First-principles data

Task: estimate the LDA result for Ge-doped tetragonal Hf0.5Zr0.5O2 (P42/nmc) with 6.25% of the cation sites substituted (clamped to the polar phase's (001) plane at +1% biaxial strain, in its own lowest orientation, one quasi-random Hf15Zr15Ge2O64 cell) (remark: not checked against measurements; the tetragonal cell is distorted, and is tetragonal only on average).
Answer: shortest pseudocubic lattice parameter 4.991 Å, intermediate axis length of the pseudocubic unit cell 5.027 Å and longest pseudocubic lattice parameter 5.266 Å

Task: estimate the PBE0-D3(BJ)/SMD//B3LYP-D4 with no outer waters result for the aqueous conversion of [Ru(C2H3O3)(H2O)4]²⁺ (octahedral, doublet, ligand bound by 1 alcohol OH and 1 carboxyl O, protonated at coordinated alcohol O) to [Ru(C2H4O3)(OH)(H2O)4]²⁺ (octahedral, doublet, ligand bound by 1 carboxyl O, protonated at alcohol O and carboxyl O) (balanced by liquid water; ligand, in any protonation state: glycolate) (remark: not checked against measurements).
Answer: ΔG⦵ at 25 °C 24.8 kJ/mol

Q: What does r²SCAN molecular dynamics give for one impact of a neutral 35 eV Ar atom on Si(100)-2×1 fully covered by F-Si-Si-F dimers (incident along the normal, on a line that passes 1.31 Å from Si 2.5 Å below the top and 0.63 Å from Si 3.9 Å below the top, slab at 0 K, depths below the host's highest atom, negative above it) (remark: one trajectory, not a mean)?
A: The depth z of the projectile 570.8 fs into the simulation is 2.71 Å.

Q: What does transition-state theory on optB88-vdW//r²SCAN+rVV10 (no better than guessing on published processes) give for the initial uptake of tricarbonyl(trimethylenemethane)ruthenium after the inhibitor (dimethylamino)trimethylsilane (100 Pa; a layer with a one-molecule gap in each cell wherever it stays) on bare TiN(100) vs. a-SiO2, σ(OH) = 4.1 nm⁻² (precursor at 10 Pa) (remark: r2SCAN+rVV10 missed its lab check on sticking probabilities; first steps on ideal surfaces, not a film's selectivity; one patch of a glass that a learned potential made; the limits are for a further step that takes 1 s or no time; the reference surface relaxed to a lower form; the slab has a lower form; this approach missed its lab check on selectivity; uptake on SiO2 is rough)?
A: The lower bound on log10 of the TiN(100):SiO2 uptake-rate ratio at 150 °C is 13.9, the lower bound on log10 of the TiN(100):SiO2 uptake-rate ratio at 250 °C is 8.8, the upper limit of log10 of the uptake rate on TiN(100) over that on SiO2 at 150 °C is 15.7 and the upper limit of log10 of the uptake rate on TiN(100) over that on SiO2 at 250 °C is 15.2.

Task: estimate the ωB97M-V/SMD//B3LYP-D4 result for the third transition state in the aqueous cleavage of the Si-O bond of Si(OH)3-OSn(OH)3 (a cluster model of a silicate of Sn) by H3PO4 (3 further explicit waters, etchant at 1 mol/L, associative path; at this point: H transfer).
Answer: Wiberg index of the scissile Si–O bond to the leaving group 0.64, partial charge on the central Si from IAO population analysis 1.87 e and leaving O atom charge (IAO) -0.93 e

Q: What does rev-vdW-DF2 give for SiH2OC(CH3)(CHC(CH3)(O)) adsorbed on Mo(111) (remark: this method missed its lab check; some starts fell apart, so it may be short-lived)?
A: The formation energy with CH4(g), H2O(g), SiH4(g) and H2(g) as reference species is 0.44 eV.

Q: What does r²SCAN+rVV10 give for ferroelectric orthorhombic (Pca2_1) HfO2(001) sandwiched between short-circuited Co-terminated CoSi2(001) electrodes (8 cation planes thick, fluorite-type CoSi2 strained to fit the film, abrupt single-domain model, polarization counted from cubic fluorite) (remark: the same calculation in HSE06 missed its lab check; the electrode is strained by up to 5.6%)?
A: The n-type Schottky barrier with polarisation pointing away from the interface is 1.92 eV, the electron Schottky barrier height with polarization pointing toward the interface is 3.17 eV, the E_F − E_V at the interface that the polarisation points away from is 3.12 eV and the depth of the valence-band maximum below the electrode Fermi level (P toward the interface) is 1.87 eV.

Q: What does rev-vdW-DF2 give for the reaction SiF2* → SiF* + F* on Ir(111) (remark: this method missed its lab check)?
A: The activation barrier relative to the adsorbed reactant is 1.28 eV and the apparent activation barrier, referenced to the gas-phase reactant is -1.88 eV.

Task: estimate the G0W0 from r²SCAN + r²SCAN relaxation energies result for Ir substituting for Ge (Ir_Ge) in ordered Ge0.25Si0.75 in P-4m2 (an ordered alloy) (remark: spin-orbit coupling matters here, and is left out; less sure for a partly filled d or f shell; a charge may not be stable; not converged with the cell's size; not checked against measurements).
Answer: (-1/0) charge transition level above the VBM 0.89 eV

Task: estimate the scalar-relativistic LDA result for an isolated pair of neutral W and Bi atoms (lowest electronic state found, head-on collision, by centre-of-mass energy) (remark: not checked against measurements; lacks spin-orbit coupling, which matters here).
Answer: distance of closest approach r_0 at E = 1 eV 1.988 Å, distance of closest approach r_0 at E = 3 eV 1.924 Å, distance of closest approach r_0 at E = 10 eV 1.781 Å, distance of closest approach r_0 at E = 30 eV 1.575 Å and distance of closest approach r_0 at E = 100 eV 1.294 Å

Task: estimate the ωB97X-D3(BJ) result for the gas-phase reaction Si(CH3)3(OCH3) + SiH(OSiH3)3 → SiH(CH3)3 + Si(OCH3)(OSiH3)3 (second reactant: a molecular model of a hydride; surface modeled: silica).
Answer: entropy of the singlet transition state relative to the separated reactants at 298 K and 1 bar -213.2 J/(mol K) and ZPE correction to the singlet barrier height measured from the isolated reactants 9.1 kJ/mol

Task: estimate the optB88-vdW//rev-vdW-DF2 result for the reaction Rh(CH2CHCHCH2)Cp(g) + 5/6 chd(g) → Rh(s) + 3/2 C6H6(g) + CpH(g) + 4/3 H2(g) (chd: 1,3-cyclohexadiene) (remark: this method missed its lab check, putting depositions too far uphill).
Answer: ΔE_elec of reaction -0.93 eV, Gibbs reaction energy at 200 °C, all gases at 1 bar each -2.40 eV, Gibbs reaction energy at 300 °C, all gases at 1 bar each -2.65 eV and Gibbs reaction energy at 400 °C, all gases at 1 bar each -2.90 eV